## Mg4RhCu (space group I422), applied [110]–[001] shear of +2.25%
GGA-PBEsol results
DOS within ~0.2 eV of EF: 0.244 states/eV per atom
strain energy: 1.082 meV/atom
shearing stress: 0.857 GPa

## Ta2AlCo5 (space group C222), ε_[100] = -1.2%, uniaxial
OFR2 results
DOS within ~0.2 eV of EF: 0.837 states/eV per atom
spin polarization near the Fermi level: -36.62 %
maximum local spin moment: 1.035 Bohr magnetons